Formula  Symmetry  System  Functional  Remark  Result
OH-covered monoclinic HfO2(-111) (2.3 terminal OH nm⁻², 2.3 bridging OH nm⁻²)  -  band of the Si-O stretch of O bonded to Hf and Si (one mode per cell) at the reacting site after the step O-H* + Si2Cl6 → O-Si(SiCl3)Cl2* + HCl (SiCl3 = trichlorosilyl), 1.3 nm² cell  PBEsol  such values missed their lab check in r2SCAN+rVV10; the product may have lower forms  ν̃_harm 860 1/cm
gaseous TiCl3(OMe)  -  name: trichloro(methoxo)titanium  G0W0@ωB97X-D3(BJ)//ωB97X-D3(BJ)  not checked against measurements  binding energy of occupied level 7, counted from the highest, with levels of like energy grouped 13.4 eV; binding energy of occupied level 8, counted from the highest, with levels of like energy grouped 16.7 eV; binding energy of occupied level 9, counted from the highest, with levels of like energy grouped 16.8 eV; binding energy of occupied level 10, counted from the highest, with levels of like energy grouped 23.2 eV; binding energy of occupied level 11, counted from the highest, with levels of like energy grouped 24.5 eV; binding energy of occupied level 12, counted from the highest, with levels of like energy grouped 31.5 eV
clean CoSi2(111) surface with Si–Co–Si trilayer termination  -  surface Co atom (bonded to 6 Si, and to O and W of the adsorbate; 0.5 Å below the adsorbate-free surface's top heavy atom) beside reacted WOCl4 (split into Cl2OW (on Co and Si), Cl (on Si) and Cl (on Co and Si)), coverage 0.91 per nm²  RPBE ΔSCF on r2SCAN+rVV10 geometries  its lab check passed, but had no case like this; other products may be lower  Co 2p3/2 binding energy shift relative to the substrate peak -0.22 eV
vapor-phase ligand-exchange reaction of Ti(CH3CH(CH3)O)4 with SiH2Cl2 to Ti(CH3CH(CH3)O)3Cl + SiH2ClOCH(CH3)2  -  -  transition-state theory with Eckart tunneling on ωB97M-V//ωB97X-D3(BJ)  not checked against measurements; overstated, as the saddle lies below the reactants  log10 k at 100 °C (high-pressure limit, k in cm³ molecule⁻¹ s⁻¹) -16.8; log10 k at 200 °C (high-pressure limit, k in cm³ molecule⁻¹ s⁻¹) -16.7; log10 k at 300 °C (high-pressure limit, k in cm³ molecule⁻¹ s⁻¹) -16.6; log10 k at 400 °C (high-pressure limit, k in cm³ molecule⁻¹ s⁻¹) -16.5
CdF2 in its bulk form  Fm-3m  etch reaction CdF2(s) + HBr(g) → CdFBr(g) + HF(g)  rev-vdW-DF2//r2SCAN+rVV10  only r2SCAN+rVV10 has a lab check's verdict  net reaction energy per atom removed 1.50 eV
a Ga vacancy near the interface of pseudomorphic Al0.5Ga0.5N on GaN(0001)  -  1.6 Å into the GaN from interface 2, the N face, (000-1), of GaN against Al0.5Ga0.5N, at a site bonded to 4 N  HSE06  one site in one model  net spin polarization N↑ − N↓ in charge state 0 3 μB; d(N–N), shortest across the vacancy in the 0 charge state 3.42 Å; largest atomic Hirshfeld spin population, on N, charge state 0 0.72 μB
HZO (HfZrO4)  Pc, monoclinic  (F_O–La_Zr) defect complex, polar orthorhombic phase, Hf and Zr in alternate (001) planes, charge +1, spin 1/2, on the O site with 2 Hf and 1 Zr at a mean 2.11 Å, about C1 symmetry, nucleus: O with 2 Zr at 2.03 to 2.18 Å and 1 Hf at 2.14 Å, 4.55 Å from the atom with the most spin  DD-PBE0 on HSE06 geometries  a lower, rearranged state exists  isotropic hyperfine interaction with the oxygen-17 nucleus -2.28 MHz; uniaxial hyperfine constant b of the oxygen-17 nucleus (A∥ = a + 2b) -3.20 MHz; e²qQ/h for ¹⁷O 1.31 MHz; Voronoi spin population of the atom 0.018 electrons
a-InGaZnO4 surface at a coverage of 6.9 OH/nm²  -  band of the antisymmetric Zn-O stretch of O bonded to Hf and two Zn (one mode per cell) at the reacting site before the step O-HfCl3* + H2O → O-HfCl2(OH)* + HCl (earlier: HfCl4 binds at O-H and loses Cl as HCl), 1.2 nm² cell  rev-vdW-DF2  one small patch, and a learned potential made the glass; other bonds also changed, which the equation doesn't show  d_avg of the bonds involved in the stretching mode 1.979 Å
Mg transport along the coincidence interface of Rh(111) with α-Al2O3(0001), Al-terminated  -  matched at 3:1 surface cells, rotated by 30°, Al2O3 strained by -2.2% and -2.2%  RPBE  the same calculation in r2SCAN missed its lab check; an idealized interface; the cell's two interfaces act on each other across the thin layer  diffusion barrier of the Mg_RhV_Rh pair along [-101] 1.61 eV; diffusion barrier of the Mg_RhV_Rh pair along [1-21] 1.61 eV; E_m^[-101] (Mg interstitial/interstitialcy) 1.19 eV; E_m^[1-21] (Mg interstitial/interstitialcy) 1.19 eV
amorphous InGaO_x (In/Ga = 1/5)  -  O atom (neighbours Ga at 1.81 Å (which has 4 O), Ga at 1.84 Å (4 O), Ga at 2.06 Å (6 O)), defect-free, quenched sample 3  r2SCAN ΔSCF  not checked against measurements; a learned potential made the glass  O 1s core-level shift (CLS) from the mean O binding energy in the pristine film 0.19 eV
bare Al(111)  -  surface Al atom (bonded to 8 Al, and to O of the adsorbate; 0.3 Å above the adsorbate-free surface's top heavy atom; one of 2 alike) beside the adsorbed product of the step Cu(acac)2 → Cu(acac)* + acac*, coverage 0.91 per nm²  RPBE ΔSCF on r2SCAN+rVV10 geometries  its lab check passed, but had no case like this; the product may have lower forms  E_B(Al 2p3/2) (E_F = 0, calibrated to one experimental line) 73.15 eV; Al 2p3/2 binding energy shift relative to the substrate peak 0.51 eV
amorphous Ga-Zn oxide (Ga:Zn = 1:5)  -  O atom (bonded to 1 Ga and 2 Zn at 1.81 to 1.92 Å), defect-free, quenched sample 4  r²SCAN  such values missed their lab check; a learned potential made the glass  oxygen-17 quadrupolar coupling C_Q -4.41 MHz; asymmetry η_Q of the quadrupole coupling tensor 0.76
InAlP2 (P-4m2) with Zn on 3.12% of the Al sites (3.4×10²⁰ cm⁻³)  -  ordered alloy, periodic array of neutral dopants, at the undoped r2SCAN lattice, no spin-orbit coupling  TASK on r2SCAN geometries  the same calculation in HSE06 missed its lab check  plasma effective mass of holes (undoped host, rigid bands, same carrier density) 0.580 m₀; ħω_p (unscreened, undoped host in the RBA, equal hole density) 0.899 eV
SiH2Cl2(ads) → SiH2Cl(ads) + Cl(ads) on NiSi2(111) (Si termination, Ni precoverage 15.6 nm⁻²)  -  1.15 nm² cell  rev-vdW-DF2  this method missed its lab check on clean surfaces' barriers; an adsorbed state may be short-lived; it may split as it lands  activation barrier relative to the adsorbed reactant 0.22 eV
ZrSiO4  I41/amd  P on Si's site, charge -2, spin 1/2, about C1 symmetry, nucleus: Si with 4 O at 1.66 to 1.74 Å and 1 P at 2.45 Å, 2.45 Å from the atom with the most spin  PBEsol on HSE06 geometries  this charge is never the stable one; the isotropic part lacks core polarization  isotropic HFCC of ²⁹Si -38.8 MHz; b(²⁹Si) (A∥ = a + 2b) -4.13 MHz
amorphous Ga-Zn oxide (Ga:Zn = 2:1)  -  Ga atom (neighbours O at 1.83, 1.85 and 1.94 Å; nearest metal Zn at 2.84 Å; 1.85 Å from the defect) with the most spin in its sphere at an O vacancy (charge +1; the missing O was bonded to 2 Ga and 1 Zn; nearest metals Ga at 1.9 Å, Zn at 2.5 Å, Zn at 2.9 Å, Ga at 3.2 Å and Ga at 3.5 Å)  r²SCAN  a learned potential made the glass; this form is never the stable one in HSE06  s-orbital spin population in the atom's PAW sphere 0.141 electrons; p-electron spin moment of the atom within its PAW sphere 0.106 electrons; net spin of d character in the atom's projector augmented-wave sphere 0.005 electrons
sphalerite (zinc(II) sulfide)  -  point defect N_S, net spin 0 μB at charge +1 and 1 μB at charge 0  DD-r2SCAN  it has rearranged away from the named sites; one vibration describes it poorly; such values missed their lab check  effective vibrational energy ħΩ of the charge +1 state along the +1/0 configuration coordinate 44 meV; Huang–Rhys factor S for relaxation in charge state 0 from the geometry of charge state +1 120; effective vibrational energy ħΩ of the charge 0 state along the +1/0 configuration coordinate 30 meV; spectral width of the emission at T = 0 K (e⁻ capture, initial q = +1) 0.23 eV
an extra Ni atom in amorphous Zn2SiO4  -  mean over cells' lowest sites  r²SCAN  not checked against measurements; a learned potential made the glass; charge or spin leaves the guest in some cells  donor level (+/0) above E_v 2.34 eV; acceptor level (0/-) above E_v 2.84 eV
single Ru adatom on Si(100)-(2×1), with one OH and one H on each dimer, and every OH on the same side of the row  -  including any reaction with the surface  rev-vdW-DF2  the same calculation in r2SCAN+rVV10 missed its lab check; may include a change of the surface itself; an atom lies within the surface; it reacts with the surface, and a lower structure may well be missing  energy released on adsorbing a free atom from vacuum (positive if exothermic) 6.17 eV
4H-SiC  P63mc  vanadium (V, which isn't a vacancy) on Si's site next to a vacancy of C, 4H polytype, charge +2, spin 1/2, on the hexagonal site of C and the quasi-cubic site of Si, about Cs symmetry, nucleus: Si with 4 C at 1.87 to 1.89 Å, 3.11 Å from the atom with the most spin, mean of 2 alike  PBEsol on HSE06 geometries  -  Voronoi spin population of the atom 0.007 electrons
gaseous MgCp(NHtBu)  -  name: (tert-butylamido)(cyclopentadienyl)magnesium  r2SCAN-D4//ωB97X-D3(BJ)  not checked against measurements; the ion is at best metastable  electron affinity E(optimized neutral) − E(optimized anion) 0.07 eV; anion vertical detachment energy 0.67 eV
reaction Cu(dmap)* + H* → Cu* + Hdmap* on Al/Cu-terminated θ-CuAl2(101)  -  Hdmap: 1-dimethylamino-2-propanol, dmap: 1-dimethylamino-2-propoxide  optB88-vdW//rev-vdW-DF2  this method puts whole depositions too far uphill  ΔE_r (each adsorbed species calculated separately) 0.82 eV
amorphous In-Ga oxide (In:Ga = 1:1)  -  In atom (bonded to 6 O at 2.12 to 2.33 Å), defect-free, quenched sample 6  HSE06 on r2SCAN geometries  such values missed their lab check, which had only other elements; a learned potential made the glass; the sign means little, as η is near 1  ¹¹⁵In nuclear quadrupole coupling constant (C_Q) 163 MHz
SiH3CH3 on Co/Si-terminated CoSi(100) in the presence of preadsorbed CH2CHCH2 (3.4 × 10¹⁴ cm⁻²)  -  1.17 nm² cell  rev-vdW-DF2  this method missed its lab check on clean surfaces; the layer rearranges into a higher form than its reference, and a lower one may exist; it may split as it lands  change in adsorbate binding energy from the clean surface (positive = weakened, negative = strengthened) 0.52 eV
amorphous Na2Si2O5 network  -  reaction Na-O + NH3 → Na-NH2 + H-O of one molecule with one Na-O bond, at one 2.28 Å bond picked as typical, with the attacked Na bonded to 5 O, and the leaving O to 1 Si and 3 Na at angles of 86°, 99° and 134° to the bond, at the transition state  r2SCAN+rVV10  a learned potential made the glass; other bonds change too  imaginary vibrational frequency with the remaining glass atoms frozen 205 1/cm; interatomic distance from the attacked Na center to the leaving-group O 3.01 Å; Na–N distance (attacked atom to the molecule's N) 2.54 Å; N–H distance (N from the molecule, H the transferred atom) 2.35 Å; separation between the departing oxygen and the hydrogen being transferred 0.98 Å
gaseous MoO2Cl(OtBu)  -  name: (tert-butoxo)chlorodioxomolybdenum  G0W0@ωB97X-D3(BJ)//ωB97X-D3(BJ)  not checked against measurements  binding energy of occupied level 7, counted from the highest, with levels of like energy grouped 13.5 eV; binding energy of occupied level 8, counted from the highest, with levels of like energy grouped 13.8 eV; binding energy of occupied level 9, counted from the highest, with levels of like energy grouped 14.0 eV; binding energy of occupied level 10, counted from the highest, with levels of like energy grouped 14.3 eV; binding energy of occupied level 11, counted from the highest, with levels of like energy grouped 14.4 eV; binding energy of occupied level 12, counted from the highest, with levels of like energy grouped 14.7 eV
free-standing (-111) slab of monoclinic (P21/c) Hf0.5Zr0.5O2 with 6 cation layers  -  Hf and Zr in alternate planes, bare, doped with 2 In for Hf and 1 O vacancy per 44 Å² cell, dopants in the outermost cation layer  r2SCAN+rVV10  not checked against measurements  energy of solution per In ion, bixbyite In2O3 taken up, monoclinic HfO2 given off 0.091 eV per In; dopant-induced shift in the vacuum-level step ΔE_vac (dopant side minus far side) -0.57 eV
bare β-Ga2O3(010)  -  surface O atom (bonded to 2 Ga, and to Al of the adsorbate; 0.4 Å above the adsorbate-free surface's top heavy atom) beside reacted AlMe3 (split into C2H6Al (on Ga and O) and CH3 (on Ga)), coverage 0.73 per nm²  HSE06 ΔSCF on r2SCAN+rVV10 geometries  its lab check passed, but had no case like this; the surface is metastable, as it has a lower form; other products may be lower  binding energy E_b of the oxygen 1s level with respect to the vacuum level of the surface without adsorbates (calibrated to one measured line) 537.75 eV; O 1s binding energy shift relative to the substrate peak 1.46 eV
antipolar orthorhombic Hf0.5Zr0.5O2 (space group Pbca) with substitutional strontium at 3.12% of cation sites, charge-compensating vacancies at 1.56% of O sites and uncompensated vacancies at another 1.56% of O sites  -  stress-free, one quasi-random Zr16Hf15SrO62 cell  HSE06 on r2SCAN+rVV10 geometries  not checked against measurements  computed band gap (counting any defect levels) 2.3 eV
Cl/Si0.5Ge0.5(100)-(2×1) (one Cl per dimer atom) + 6.5 O(ads) per nm²  -  reaction 1/2 O2(g) → O(surface), 1.23 nm² cell  HSE06//r2SCAN+rVV10  r2SCAN+rVV10 missed its lab check on metals; a rebuilt layer, which a real surface needn't reach; one random arrangement of the alloy  average reaction energy from 3.3 per nm² to this coverage -4.25 eV
the aqueous cleavage of the Si-H bond of SiH(GeH3)2-H (a cluster model of SiGe) by HF2⁻ with NH4⁺  -  3 further explicit waters, etchant at 1 mol/L, its parts already together, associative path  ωB97M-V/SMD//B3LYP-D4  this method missed its lab check  Gibbs energy change ΔG for forming the prereaction complex from the separated reactants at 25 °C 26.9 kJ/mol; ΔG(separated reactants → TS1) for Si-F formation with 2 H transfers at 25 °C 75.7 kJ/mol; ΔG(INT) vs. separated reactants (adduct, 25 °C) 62.0 kJ/mol; Gibbs free energy of TS2 (Si–H bond cleavage with H transfer) relative to the separated reactants at 25 °C 83.4 kJ/mol; G(product complex) − G(separated reactants) at 25 °C -44.5 kJ/mol
β-silicon nitride  -  (Al_Si–Va_N) defect complex, on the N site with 3 Si neighbours at a mean 1.73 Å, net spin 1 μB at charge +1 and 0 μB at charge 0  HISS  one charge is never the lowest (negative U); this method missed its lab check  donor level (+/0) above E_v 1.12 eV; donor level (+/0) below E_c 5.51 eV